Al at the Σ17 (410)[001] symmetric tilt grain boundary in fcc Cu, substituting for Cu, 3.79 solute atoms per nm² by PBEsol + Landauer transport (remark: the same calculation in r2SCAN missed its lab check on pure metals' clean boundaries; may not be converged) -> RA_doped − RA_clean 0.030 fΩ m², specific resistance 0.158 fΩ m², 1 − T̄ (T̄ = mean electron transmission probability) 15.3 %, specific Landauer conductance (per unit area) 0.9648 ×10¹⁵ S/m²